DFT results

- Cl3LiRa (space group Pm-3m): HSE06 calculated energy band gap 6.00 eV